MACE-MPA-0 (machine-learned potential) gives Gd₃Cu₂AgO₆ (C2/m, No. 12) a compression modulus of 113 GPa. SevenNet-0 (machine-learned potential) gives CoAg₂Cu (P4/mmm, No. 123) a compression modulus of 99 GPa. PET-OMAD-S (machine-learned potential) gives CaAuO2 (C2/m) a compression modulus of 102 GPa. PET-OMAD-S (machine-learned potential) gives CaAg₂S₂ (I4₁/amd, No. 141) a compression modulus of 49 GPa. PET-MAD-S 1.6 (machine-learned potential) predicts that Cu₂GaBTe₂Se₂ (C2, No. 5) has a compression modulus of 64 GPa. PBEsol predicts that TiNi2Si (P63/mmc) has a compression modulus of 201 GPa. HSEsol predicts that ZnZrRuRh (F-43m, No. 216) has a compression modulus of 204 GPa. PET-MAD-S 1.6 (machine-learned potential) predicts that BaPbS₂ (Pm, No. 6) has a compression modulus of 35 GPa. PBEsol predicts that WPdNi₄ (F-43m, No. 216) has a compression modulus of 267 GPa. r2SCAN predicts that Sc₃Au₂Zn (P4/mmm, No. 123) has a compression modulus of 102 GPa. PBEsol gives diindium selenide (P-3m1, No. 164) a compression modulus of 37 GPa. PBEsol gives ordered Ta₀.₅Nb₀.₅B₂ (Pmmm, No. 47) (superlattice with a 1 + 1 repeat) a compression modulus of 311 GPa. PBEsol predicts that CaGa₂SiP₂N₂ (Fmm2, No. 42) has a compression modulus of 102 GPa. optPBE-vdW gives Bi₂STeI₂ (P3m1, No. 156) a compression modulus of 18 GPa. MACE-MPA-0 (machine-learned potential) predicts that La₃Y₃In₃Mg₂Al (Imm2, No. 44) has a compression modulus of 50 GPa. SevenNet-l3i5 (machine-learned potential) predicts that Fe₂BiSbO₈ (Immm, No. 71) (remark: not the ground state) has a compression modulus of 162 GPa. PBEsol predicts that Ag3NbS2TeSe (Cm) has a compression modulus of 28 GPa. PET-OMat-S (machine-learned potential) predicts that AgCuCdSiSe₄ (I-4, No. 82) has a compression modulus of 54 GPa. PBEsol predicts that Ni₂SnO₄ (Fd-3m, No. 227) (remark: not the ground state) has a compression modulus of 185 GPa. SevenNet-0+D3(BJ) (machine-learned potential) gives LaYTa2O8 (P2) a compression modulus of 132 GPa. PET-OMAD-S (machine-learned potential) predicts that 2H-carborundum (wurtzite starting geometry) has a compression modulus of 213 GPa. In the lab, SiC (β, F-43m) shows a bulk modulus of 220 GPa. PET-OMat-S (machine-learned potential) predicts that HfNbCSb (P6₃mc, No. 186) has a compression modulus of 154 GPa. PBEsol predicts that CuTl₃As₂Se₂ (P-4m2, No. 115) has a compression modulus of 50 GPa. rVV10 gives Zr₃PtSe₈ (P-3m1, No. 164) a compression modulus of 38 GPa. PET-OMat-S (machine-learned potential) gives ordered Ba₀.₅Ca₀.₅Si₂ (P-3m1, No. 164) a compression modulus of 53 GPa. SOGGA gives Mo₃Ni (Pm-3n, No. 223) a compression modulus of 277 GPa. HSE06 predicts that CaRuZn₂ (P4/mmm, No. 123) has a compression modulus of 83 GPa. PET-OMAD-S (machine-learned potential) gives Pd₄S₃O (I-42m, No. 121) a compression modulus of 112 GPa. HSEsol predicts that MgLaCo2P2 (P-3m1) has a compression modulus of 136 GPa. PBEsol gives Sc₃TiZn₄ (P4/mmm, No. 123) a compression modulus of 92 GPa. r2SCAN gives ordered Sc₀.₈In₀.₂N (Immm, No. 71) a compression modulus of 206 GPa. r2SCAN gives SrCuSeF (P4/nmm, No. 129) a compression modulus of 68 GPa.